Calculated properties

Calculations on a complex of a Be-site vacancy and Li incorporated on the Be sublattice in wurtzite beryllium oxide (most stable geometry for each charge state) with r2SCAN (remark: the pair may not be bound; not checked against measurements) yield a relaxation volume in charge state -2 with the Fermi level at the valence band maximum of 8.8 Å3, a ΔV_rel (q = -2, EF = EC) of -7.0 Å3, a ∂E^f/∂ε_biax, (001) plane, tensile ε > 0, q = -2, EF = VBM of -405 meV/% and a formation energy strain slope, uniaxial tension ∥ [100], q = -2, EF − E_VBM = 0 of -153 meV/%.
With rev-vdW-DF2, we obtain for the band of the Si-O stretch of OH bonded to Si (mixed with the motion of the slab's own bonds; 2 modes per cell) at the reacting site after the step O-H* + SiH2I2 → O-SiH2I* + HI on (101)-oriented alpha-cristobalite SiO2 with 4.9 Q3 Si-OH surface sites per nm² (A_cell = 1.6 nm²) (remark: such values missed their lab check in r2SCAN+rVV10; the product may have lower forms) a harmonic vibrational frequency (intensity-weighted average) of 922 cm⁻¹.
With HSE06, we obtain for Mg on Al's site near the interface of amorphous Al2O3 on amorphous InGaZnO4 (0.5 Å into the amorphous Al2O3 from interface 2, at a site bonded to 4 O) (remark: one site in one model; involves a charge at which the stack's own anions bond to each other; this method missed its lab check; includes rebonding) a 1D configuration coordinate offset ΔQ, charge states +1/-1 of 16.9 amu^½ Å.
Calculations on polar orthorhombic (Pca21) HfO2 with La on 9.38% of the cation sites and V on 9.38% of the cation sites (zero stress, single Hf26La3V3O64 SQS, homogeneous polarization switching via Pbcm, O ions crossing the cation planes) with LDA (remark: not checked against measurements; the polar phase is strongly distorted) yield a ferroelectric switching barrier of 115.7 meV per formula unit, an end-point energy difference of the switching path (final minus initial) at fixed dopant arrangement of 19.0 meV per formula unit and a switched charge density along c divided by two (Ps) of 80.1 μC cm⁻².
With PBEsol ΔSCF on HSE06 geometries, we obtain for an added B atom (bonded to 3 C at 1.64 to 1.66 Å; 1.2 Å into the 4H-SiC from the interface at the Si face (0001) of 4H-SiC) at a Si dangling bond (backed by three C) with B in place of the Si (charge 0; 1.2 Å into the 4H-SiC from the interface at the Si face (0001) of 4H-SiC) in a stack of SiO2 on the polar faces of 4H-SiC (remark: atoms' shifts narrowly missed their lab check; one small model of the interface) a B 1s BE (vs. 4H-SiC VBM, calibrated to one measured line) of 189.68 eV.
With PBEsol ΔSCF on r2SCAN+rVV10 geometries, we obtain for an Al atom (bonded to O and 2 C, and to O of the surface) of intact adsorbed AlMe2(OiPr) on β-Si3N4(0001) with 6.0 OH and 6.0 NH per nm² (coverage 0.67 per nm²) (remark: not checked against measurements; the surface is metastable, as it has a lower form) an Al 2p3/2 BE shift from Al coordinated to O and 2 C in dimethylaluminum isopropoxide (DMAI) vapor of -0.90 eV.
With B3LYP-D4/C-PCM, we obtain for the second saddle point along the reaction path for Al–O bond rupture by HCl in water-solvated Al(OH)2(H2O)-OAl(OH)2(H2O) (cluster model for Al2O3) (3 further explicit waters, etchant at 1 mol/L, its parts already together, a path on which the metal first binds the new group; at this point: Al-O breaks) (remark: the vibrations don't confirm a saddle) an abs(ν_imag) of 27 cm⁻¹.
Calculations on the recoil ejection of F from the surface of initially bare diamond(100), with symmetric dimers (2×1), then modified (added F: 2.0 per nm²) (outermost F atom with 1 F-C bond to the surface, recoil along the outward surface normal, 1.01 nm² cell, 0 K) with HSE06 on r2SCAN geometries (remark: the same calculation in r2SCAN missed its lab check on differences between elements' cohesive energies) yield a neutral F removal energy at frozen geometry of 5.06 eV.
Calculations on an O atom (bonded to 2 In, 1 Ga and 1 Zn; 3.00 Å from the defect) at interstitial H (charge +1; as a hydroxyl; nearest metals In at 2.6 Å, Ga at 2.7 Å, In at 2.7 Å, In at 2.9 Å and In at 3.0 Å) in a-In–Ga–Zn–O with cation ratio In:Ga:Zn = 3:1:1 with LAK on r2SCAN geometries (remark: such values missed their lab check; a learned potential made the glass) yield a ¹⁷O quadrupolar coupling constant C_Q of -1.98 MHz.
With optB88-vdW//rev-vdW-DF2, we obtain for the reaction Ni(tmeda)* → Ni(CH3N(CH2)CH2CH2N(CH3)CH3)* + H* on Al-terminated Ni2Al3(10-11) (tmeda: tetramethylethylenediamine) (remark: this method puts whole depositions too far uphill) a reaction energy at infinite separation of the adsorbed species of -0.40 eV.
Calculations on near-interface trivalent germanium (two Ge back bonds, one O back bond), HfO2 on Ge(001) (0.4 Å into the Ge from interface 2, the lower (001) face of Ge against HfO2, total charge 0, reaction: Ge-H → bare Ge + H in a nearby bond) with r2SCAN + transition-state theory with a kT/h prefactor (remark: one path at one site in one model; not checked against measurements) yield a base-10 logarithm of the zero-point-corrected forward rate in s⁻¹ at 125 °C of -7.5, a base-10 logarithm of the zero-point-corrected forward rate in s⁻¹ at 400 °C of 1.1, a log10 of the ZPE-corrected reverse rate constant in s⁻¹ at 125 °C of 6.9 and a log10 of the ZPE-corrected reverse rate constant in s⁻¹ at 400 °C of 9.6.
Calculations on initially bare rutile SnO2(110), after replacing 1.6 O per nm² by S (1.29 nm² cell) with r2SCAN+rVV10 (remark: sensitive to the slab's thickness) yield a N_broken (back bonds, per cell) of 0.
With PBEsol, we obtain for perovskite CaTiO3 with 1 Zn_Ti and 2 Ta_Ti substitutions in 8 formula units (minimum-energy configuration among those sampled, fully optimized, P1 symmetry, a ≤ b ≤ c in pseudocubic notation, monodomain, clamped-cell response at 0 K) (remark: the same calculation in r2SCAN+rVV10 missed its lab check; the cell is polar, so this may be a frozen ferroelectric's response; r2SCAN+rVV10 overestimates undoped CaTiO3's permittivity) a smallest principal value of the zero-frequency dielectric tensor of 61.8, an intermediate principal static relative permittivity of 139 and a static relative permittivity εr (maximum principal value) of 178.
Calculations on the ligand transfer F* + Sn(acac)2 → acac* + SnF(acac), which hands acac to the added Zn atom (originally bonded to 5 F) on ZnF2(110) slab with one more ZnF2 unit (A = 1.65 nm² per surface cell) with HSE06-D3(BJ)//r2SCAN+rVV10 (remark: r2SCAN+rVV10 missed its lab check on barriers; a higher saddle may lie on the way; a lower path may exist; a more strongly bound state lies off this path; the saddle covers only a later part of the step) yield an overall barrier including desorption (largest rise from any state to a later one) of 0.90 eV.
Calculations on vanadium incorporated on the Si sublattice in disilicon dinitride oxide (Cmc21) (charge state -2, total spin 3/2, approximate point group C1) with DD-PBE0 on HSE06 geometries yield a total spin population on the N atoms of 0.20 electrons, a total spin population on the O atoms of 0.07 electrons, a total spin population on the Si atoms of 0.09 electrons and a total spin population on the V atoms of 2.64 electrons.
Calculations on thermal atomic layer deposition of Mo5Si3 from MoCl4 followed by SiH2I2 on the Si-terminated Mo5Si3(110) surface (doses: 10 Pa for 2 s then 100 Pa for 10 s, with 5 s purges) with a mean-field microkinetic model on optB88-vdW//rev-vdW-DF2 (worse than guessing on published processes) (remark: this model missed its lab check; some by-products' volatility is assumed; no growth of Mo5Si3; that may be false, as this functional puts deposition too far uphill) yield a net Mo growth per cycle at 100 °C of 0.00 atoms/nm², a net Si growth per cycle at 100 °C of 0.00 atoms/nm², a net Mo growth per cycle at 200 °C of 0.00 atoms/nm² and a net Si growth per cycle at 200 °C of 0.0056 atoms/nm².
Calculations on an O atom (bonded to 2 In and 2 Ga; 3.97 Å from the defect) at interstitial H (charge -1; as a hydroxyl; nearest metals In at 2.5 Å, In at 2.6 Å, Ga at 2.6 Å, In at 2.6 Å and In at 2.8 Å) in a-In–Ga–Zn–O with cation ratio In:Ga:Zn = 3:2:1 with r2SCAN (remark: such values missed their lab check; a learned potential made the glass; it may ionize in a larger cell; metals trap two of the electrons, and in HSE06 such forms are almost never as stable as charge +1) yield a ¹⁷O quadrupolar coupling constant C_Q of 2.24 MHz and a quadrupolar asymmetry of 0.66.
With r2SCAN molecular dynamics, we obtain for the recoil ejection of H2O from the surface of reconstructed OH-terminated amorphous InGaZnO4 surface with 5.2 HCl/nm² added (kick to the intact H2O along the outward normal, no covalent anchoring, O sitting 1.08 Å lower than the highest atom, cell area 1.16 nm², 0 K) (remark: not checked against measurements; may be off, as the trajectory didn't conserve energy well; a learned potential made the glass; the threshold for a recoil of one of its atoms alone could be quite different) a recoil energy at the ejection threshold of 1.12 eV and a threshold recoil energy divided by the unrelaxed removal energy of 0.94.
Calculations on the GaS monolayer supported on a polar α-In2Se3-like Ga2Te3 monolayer (2×2 on √3×√3 R30°, polar layer lattice-matched by strain and polarized away from GaS, contact on its octahedral side) with HSE06 on r2SCAN+rVV10 geometries (remark: not checked against measurements) yield a valence band maximum relative to the vacuum above (at 0.47 of the way from Γ to K in the supercell's folded zone) of -5.591 eV, a layer 1 contribution to the VBM (layers counted from the bottom) of 100 %, a layer 2 contribution to the VBM (layers counted from the bottom) of 0.00 %, a conduction band minimum relative to the vacuum above, at M in the supercell's folded zone of -4.796 eV, a fraction of the CBM state localized on layer 1 from the bottom of 99 % and a fraction of the CBM state localized on layer 2 from the bottom of 1 %.
Calculations on an O atom (bonded to 1 Ga and 2 Zn; 2.79 Å from the defect) at interstitial H (charge -1; as a hydroxyl; nearest metals Ga at 2.4 Å, Zn at 2.4 Å, Zn at 2.8 Å, Zn at 3.0 Å and Zn at 3.1 Å) in amorphous Ga-Zn oxide (Ga:Zn = 1:5) with HSE06 on r2SCAN geometries (remark: such values missed their lab check; a learned potential made the glass; metals trap two of the electrons, and in HSE06 such forms are almost never as stable as charge +1; includes a lasting rearrangement of the glass) yield a ¹⁷O quadrupolar coupling constant C_Q of 5.48 MHz.
Calculations on Cl bound to the Rh vacancy in rhodium silicide (Pnma) (Cl coordinated by 4 Si and 1 Rh, vacancy formation energy included, Cl referenced to Cl2 gas and removed Rh to elemental Rh) with r2SCAN (remark: not checked against measurements) yield an E_sol (no ZPE) of 4.14 eV and a dissolution energy including zero-point vibrational energy of 4.18 eV.
Calculations on an N dangling bond (backed by three Ga) with added OH near the interface of Si3N4 on the polar faces of GaN (1.0 Å inside GaN from interface 2, Si3N4/GaN on the (000-1) N face) with HSE06 (remark: one site in one model; the site was built around H, so may be tight; a lower structure may be missing; its depth differs with its charge; not checked against measurements) yield a binding energy (positive if bound) relative to a free OH radical, Fermi level at the VBM of GaN of 2.42 eV.
Calculations on a 6-layer stack of BN in Ab Ca Bc Ca Ab Bc stacking (stacking listed bottom to top, anions in uppercase) with r2SCAN+rVV10 (remark: not checked against measurements) yield an avg. ESP at layer 5 atoms minus avg. ESP at layer 4 atoms (bottom-up numbering) of 122.3 mV, an electron transfer into layer 5 from the underlying layer 4 of -3.21 ×10¹² cm⁻², an avg. ESP at layer 6 atoms minus avg. ESP at layer 5 atoms (bottom-up numbering) of 93.8 mV and an electron transfer into layer 6 from the underlying layer 5 of -2.95 ×10¹² cm⁻².
Calculations on Mn incorporated on the Zn sublattice in wurtzite zinc oxide (orientation-averaged, defect charge +1, spin moment 4 μB, concentration 1·10²⁰ cm⁻³, neglecting scattering by free electrons and holes) with HSE06 (partly with r2SCAN force constants) + T-matrix and Boltzmann transport (remark: the same calculation in r2SCAN missed its lab check on dopants that give free carriers; the defect's scattering is probably a little low; leaves out scattering by the defect's spin or reorientation; from a small supercell, whose images affect the defect strongly) yield a phonon thermal conductivity at 300 K with defect-induced force-constant changes but no mass difference of 37.9 W m⁻¹ K⁻¹.